Computed values

formula & symmetry & case & functional & remark & substitution energy [eV] \\
\hline
MgCd₂ZnTe₄ & Amm2 & point defect Sb_Te (next to 2 Cd, 1 Mg and 1 Zn), 1 in 16 & DFT-r2SCAN & - & 1.98 \\
rhombohedral CsGeBr₃ & - & point defect Ga_Ge, 1 in 7 & PBE+D3(BJ) & doubtful: it includes the strain energy of another functional's geometry & -0.03 \\
ordered CdAs₀.₅P₁.₅ & C2 & point defect Ga_Cd, 1 in 8 & DFT-PBEsol & - & 0.38 \\
Zr₃PtS₄Te₄ & Pm & point defect Br_S (site 1 of 4), 1 in 8 & r2SCAN+D3(BJ) & - & -0.01 \\